When rhombohedral ZnSiN₂ (space group R-3m, #166) is calculated with GW (G0W0 from PBE), the calculated band gap is 3.2 eV.
We ran rev-vdW-DF2 on rammelsbergite (NiAs₂) ((001) biaxial strain, ε = +0.8%) and found that its calculated band gap is 0.0 eV. In the lab, unstrained NiAs2 (β, rammelsbergite, marcasite type, Pnnm) shows a band gap of 0.05 eV (ceramic, thermal gap, approximate, from data at 400-500 K, resistivity vs temperature).